Calculated properties

IrRhY₂ (space group P4/mmm), neutral Vac_{Ir}, 32-atom cell by hybrid DFT (HSE06) => density of states N(E) averaged over approximately EF ± 0.4 eV 0.388 states/eV per atom
AlB₆Cr₄ (space group Cmmm), Ge_{Al}, 1 in 4 by MS0 => density of states N(E) averaged over approximately EF ± 0.4 eV 0.377 states/eV per atom
H₆Na₂Pd (space group Fm3̄m), (1 1 1) facet, 16.7 Å film by HSE12s (remark: doubtful: it includes the strain energy of another functional's geometry) => surface energy per unit area 0.17 J m⁻²
MoPdV₂, (110) film, about 11 Å thick by HISS => vacuum work function 4.37 eV
Ge₂N₈Si₃Sn (space group Pm), neutral Vac_{N} (site 6 of 8), 28-atom cell by DFT (r2SCAN) (remark: doubtful) => net spin magnetisation per cell 0.499 μB, largest on-site spin moment 0.066 μB
Al₂InZn₂ (space group I4/mmm), (1 0 0) facet, 4.0 Å film by DFT (r2SCAN) (remark: doubtful) => vacuum work function 4.08 eV
Mo2S3Te (space group P-3m1), neutral Te-on-S antisite (site 2 of 3), 36-atom cell, from the pure elements by HSE06+D3(BJ) (remark: doubtful: it includes the strain energy of another functional's geometry) => formation energy 0.77 eV
CoSi₂Ta₂ (space group C2/m) by HSE12s => density of states N(E) averaged over approximately EF ± 0.4 eV 0.321 states/eV per atom
C15 Laves phase TaV₂ by r²SCAN+SOC => density of states N(E) averaged over approximately EF ± 0.4 eV 1.257 states/eV per atom
Pt₃Se₄ (space group R3̄m), P_{Se} (site 2 of 2), 1 in 16 by DFT (r2SCAN) => density of states N(E) averaged over approximately EF ± 0.4 eV 0.294 states/eV per atom
L12 Ni₃Si, Bi_{Si}, 1 in 8 by DFT (r2SCAN) => density of states N(E) averaged over approximately EF ± 0.4 eV 0.579 states/eV per atom
CuRh₃ (space group C2/m) by DFT (r2SCAN) => density of states N(E) averaged over approximately EF ± 0.4 eV 1.390 states/eV per atom